First-principles data

compound, space group, case, functional, remark, work function φ [eV], expt.
YFe2Si2, I4/mmm, "(100) surface, 5.9 Å film", GGA-PBE, doubtful, 4.30, -
Mg, R-3m, "(0001) surface, 20.8 Å film", GGA-PBEsol, -, 3.72, "Mg (hcp, P63/mmc): work function = 3.86 eV ((0001) face)"
TaWMo (11-20) surface, "P3m1, No. 156", film 4.5 angstroms in thickness, GGA-PBEsol, -, 4.61, -
HfZrGe2 (100) surface, "Pmmn, No. 59", film 4.0 angstroms in thickness, optB88-vdW, -, 3.74, -